Calculated properties

With r2SCAN+rVV10, we obtain for the reaction [C5H14NSi]* + AlMe3 → Me* + [C5H14NSi]AlMe2* (AlMe3 = trimethylaluminium) at a full inhibitor layer of (dimethylamino)trimethylsilane (bound by SiMe3(NMe2) → SiC5H14N* + ½ H2; 2.0 per nm²) on clean W(110) (A = 1.48 nm² per cell) (remark: not checked against measurements; other bonds change too) a reaction energy before product desorption, relative to the separated reactants of -1.65 eV.

Calculations on the reaction H* + H* → H2(g) (recombinative desorption) at the two atoms of one dimer (Si-H and Si-H) on H-covered Si(001)-2×1, with one Ga atom in the nearest like top site that isn't bonded to the site (no H on Ga, 2.36 nm² cell) with RPBE//r2SCAN+rVV10 (remark: not checked against measurements) yield a reaction energy including product desorption of 1.79 eV, an energy of reaction to the adsorbed products (desorption not included) of 1.80 eV and a desorption energy of the gas-phase product of -0.01 eV.

Calculations on the surface reaction TiCl2(ads) + H(ads) → TiCl(ads) + HCl(ads) on Si-terminated C49 TiSi2(021) (a < c < b setting) with RPBE//rev-vdW-DF2 (remark: this method puts whole depositions too far uphill) yield a ΔE of reaction with adsorbates at infinite separation of 0.96 eV.

Calculations on cleavage of fluorine from surface-bound CH3F, with CH3 and F both staying adsorbed, on θ-CuAl2(001) terminated by aluminum with r2SCAN+rVV10//rev-vdW-DF2 (remark: not checked against measurements) yield a ΔE of reaction with adsorbates at infinite separation of -2.45 eV.